compound; case; method; remark; result
TiN (100), bare; "MoO2Cl2 adsorbed on a full inhibitor layer of bis(dimethylamino)dimethylsilane (bound by SiMe2(NMe2)2 → SiC4H12N* + C2H6N*; 1.1 per nm²), surface cell area 1.78 nm², p = 10 Pa"; transition-state theory on r2SCAN+rVV10; "not checked against measurements; with estimated vibrations"; log10 of the equilibrium fractional coverage by the intact molecule, ignoring reactions (400 °C) 0.0
bare Mo(110); tris(tert-butoxy)(hydroxy)silane adsorbed, 1.12 nm² cell, gas at 10 Pa; transition-state theory on optB88-vdW//r2SCAN+rVV10; "not checked against measurements; crowded by its periodic images; the adsorbed molecule has a nearly broken bond"; log10 of the equilibrium fractional coverage by the intact molecule, ignoring reactions (250 °C) -0.1
amorphous Al₂O₃ with 7.2 OH/nm²; "HfCl4 adsorbed on a full inhibitor layer of ethanol (bound by EtOH + OH* → C2H5O* + H2O; 5.4 per nm²), surface cell area 1.11 nm², p = 10 Pa"; transition-state theory on rev-vdW-DF2//r2SCAN+rVV10; "not checked against measurements; one patch of a glass that a learned potential made; the slab has a lower form; with estimated vibrations"; log10 of the equilibrium fractional coverage by the intact molecule, ignoring reactions (250 °C) -7.2
bare Si0.5Ge0.5(100), with buckled dimers (p(2×2)); AsH3 adsorbed, 1.22 nm² cell, gas at 10 Pa; transition-state theory on rev-vdW-DF2//r2SCAN+rVV10; "not checked against measurements; one random arrangement of the alloy"; log10 of the equilibrium fractional coverage by the intact molecule, ignoring reactions (250 °C) -4.9
AlN(0001) surface terminated by NH₂ on three quarters of the top Al and by NH₃ on the remaining quarter; (benzene)(1,3-cyclohexadiene)ruthenium adsorbed, surface cell area 1.00 nm², p = 10 Pa; transition-state theory on optB88-vdW//r2SCAN+rVV10; "not checked against measurements; the polar slab has an unscreened field"; log10 of the equilibrium fractional coverage by the intact molecule, ignoring reactions (250 °C) -7.0
W(110) (clean surface); "tetrakis(dimethylamido)hafnium adsorbed on a full inhibitor layer of butanal (bound by butanal → C4H7O* + ½ H2; 4.0 per nm²), surface cell area 1.48 nm², p = 10 Pa"; transition-state theory on rev-vdW-DF2//r2SCAN+rVV10; "not checked against measurements; with estimated vibrations"; log10 of the equilibrium fractional coverage by the intact molecule, ignoring reactions (250 °C) -10.6
amorphous SiO₂ with 4.1 OH/nm²; "WF6 adsorbed on a full inhibitor layer of acetic acid (bound by AcOH + OH* → C2H3O2* + H2O; 3.4 per nm²), surface cell area 1.45 nm², p = 10 Pa"; transition-state theory on rev-vdW-DF2//r2SCAN+rVV10; "not checked against measurements; one patch of a glass that a learned potential made; the slab has a lower form; with estimated vibrations"; log10 of the equilibrium fractional coverage by the intact molecule, ignoring reactions (400 °C) -10.1
amorphous Si3N4 with 4.3 NH2 and 4.3 NH per nm²; "HfCl4 adsorbed on a full inhibitor layer of acetylacetone (enol) (bound by Hacac + NH2* → C5H7O2* + NH3; 3.4 per nm²), less one molecule per cell,, 1.16 nm² cell, gas at 10 Pa"; transition-state theory on ωB97M-V//r2SCAN+rVV10; "not checked against measurements; one patch of a glass that a learned potential made; the slab has a lower form; with estimated vibrations"; log10 of the equilibrium fractional coverage by the intact molecule, ignoring reactions (250 °C) -0.2
Ru(0001) (clean surface); "tricarbonyl(trimethylenemethane)ruthenium adsorbed on a full inhibitor layer of methanesulfonic acid (bound by MeSO3H → CH3SO3* + ½ H2; 5.7 per nm²), less one molecule per cell,, surface cell area 1.57 nm², p = 10 Pa"; transition-state theory on rev-vdW-DF2//r2SCAN+rVV10; "not checked against measurements; with estimated vibrations"; log10 of the equilibrium fractional coverage by the intact molecule, ignoring reactions (250 °C) -9.2
Cu native-oxide surrogate, Cu₂O(100) with 5.6 bridging OH per square nanometer; "bis(ethylcyclopentadienyl)ruthenium adsorbed on a full inhibitor layer of bis(dimethylamino)dimethylsilane (bound by SiMe2(NMe2)2 + H* → SiC4H12N* + C2H7N; 1.4 per nm²), less one molecule per cell,, surface cell area 1.43 nm², p = 10 Pa"; transition-state theory on optB88-vdW//r2SCAN+rVV10; "not checked against measurements; with estimated vibrations"; log10 of the equilibrium fractional coverage by the intact molecule, ignoring reactions (250 °C) -1.4
clean TiSi₂(001) with the C54 structure; butanethiol adsorbed, surface cell area 1.57 nm², p = 10 Pa; transition-state theory on optB88-vdW//r2SCAN+rVV10; "not checked against measurements; the slab has a lower form"; log10 of the equilibrium fractional coverage by the intact molecule, ignoring reactions (250 °C) -0.7
Cu(111) (clean surface); "tetrakis(dimethylamido)hafnium adsorbed on a full inhibitor layer of CF3COOH (bound by CF3COOH → C2O2F3* + ½ H2; 6.1 per nm²), surface cell area 1.48 nm², p = 10 Pa"; transition-state theory on rev-vdW-DF2//r2SCAN+rVV10; "not checked against measurements; the adsorbed precursor is ionized, so this holds only at about one per cell; with estimated vibrations"; log10 of the equilibrium fractional coverage by the intact molecule, ignoring reactions (250 °C) -6.9